Simulation summary

Task: estimate the PBEsol result for calcium iron oxide (CaFe3O4) in Pm-3m (magnetic configuration: parallel).
Answer: atomic volume 10 Å^3/atom

Task: estimate the PBEsol result for BaSrNb4O12 in P2/m.
Answer: atomic volume 13 Å^3/atom

Q: What does PBEsol give for yttrium cobalt silicide (YCo2Si2) in I4/mmm?
A: The atomic volume is 14 Å^3/atom.

Q: What does r2SCAN give for intermetallic Pd6NiAu in P4/mmm (ferromagnetic (100) planes stacked antiferromagnetically)?
A: The atomic volume is 15 Å^3/atom.

Q: What does r2SCAN+D3(BJ)-ATM give for Ti4SnSiC2 in P-6m2 (-0.5% uniaxial strain along [11-20])?
A: The atomic volume is 14 Å^3/atom.

Task: estimate the PET-OMAD-S+D3(BJ) (machine-learned potential) result for Zr4SnS7Se3 in P3m1.
Answer: atomic volume 21 Å^3/atom

Task: estimate the r2SCAN result for Nb3SnC in Cmcm.
Answer: atomic volume 16 Å^3/atom

Q: What does rVV10 give for tungsten titanium telluride (W2TiTe6) in P-6m2?
A: The atomic volume is 28 Å^3/atom.

Task: estimate the rev-vdW-DF2 result for Ni2Se3S in C2/m (-0.75% biaxial strain in the (010) plane).
Answer: atomic volume 17 Å^3/atom

Q: What does MACE-MPA-0 (machine-learned potential) give for Cu2CdSnSeTe3 in Cm (-2% axial strain in the [100] direction)?
A: The atomic volume is 30 Å^3/atom.

Task: estimate the PET-OMat-S (machine-learned potential) result for TaRuCoGa in F-43m (-1% biaxial strain in the (111) plane).
Answer: atomic volume 14 Å^3/atom

Task: estimate the PET-OMat-S (machine-learned potential) result for intermetallic V5Ru4Co in P4/mmm ((001) biaxial strain, ε = -2.25%).
Answer: atomic volume 13 Å^3/atom